{"compound": "ZrHfGe2O8", "space_group": "C222", "method": "PBE", "computed band gap [eV]": 2.78}
{"compound": "Al5NiCo4", "space_group": "P4/m", "system": "-3.6% biaxial strain in the (001) plane, other dimensions held", "method": "TPSS", "computed band gap [eV]": 0.00}
{"compound": "TaScGe4", "space_group": "F222", "method": "PBEsol", "computed band gap [eV]": 0.00}
{"compound": "BaHfCr2O7", "space_group": "Imma", "method": "r²SCAN", "computed band gap [eV]": 0.00}
{"compound": "LiSbO2", "space_group": "P4mm", "system": "+0.8% uniaxial strain along [110]", "method": "GW (G0W0@PBE)", "computed band gap [eV]": 2.39}
{"compound": "TiNbAlC", "space_group": "P63mc", "method": "PBEsol", "computed band gap [eV]": 0.00}
{"compound": "GdB3O6", "space_group": "C2/c", "method": "PBE0", "computed band gap [eV]": 8.12}
{"compound": "MgSiO3 perovskite", "experiment": "MgSiO3 (enstatite, Pbca): band gap = 8.8 eV (300 K, normal-incidence specular reflectance)", "method": "HSE06@PBE", "computed band gap [eV]": 8.24}